Computed values

bare α-Al2O3(0001), surface Al atom (bonded to 3 O, and to N of the adsorbate; 0.3 Å above the adsorbate-free surface's top heavy atom; one of 3 alike) beside intact adsorbed W(NtBu)2(NMe2)2, coverage 0.73 per nm² by r2SCAN ΔSCF on r2SCAN+rVV10 geometries (remark: its lab check passed, but had no case like this) → Al 2p3/2 CLS relative to the substrate component -0.51 eV, initial-state contribution to the Al 2p3/2 core-level shift relative to the substrate peak -0.59 eV, final-state (screening) contribution to the Al 2p3/2 binding energy shift from the substrate line 0.08 eV
(101) face of alpha-cristobalite SiO2 with 2.4 O-bound trimethylsilyl groups and 2.4 OH groups per square nanometre, Al atom (bonded to O and 2 C, and to O of the surface) of intact adsorbed AlMe2(OiPr), θ = 0.61 nm⁻² by r2SCAN ΔSCF on r2SCAN+rVV10 geometries (remark: not checked against measurements; one of several forms of this termination) → ΔBE(Al 2p3/2) vs. Al bonded to O and 2 C in AlMe2(OiPr) gas -1.88 eV, initial-state part of the Al 2p3/2 shift (relative to Al bonded to O and 2 C in gaseous AlMe2(OiPr)) -0.93 eV, final-state (screening) part of the Al 2p3/2 shift (relative to Al bonded to O and 2 C in gaseous AlMe2(OiPr)) -0.95 eV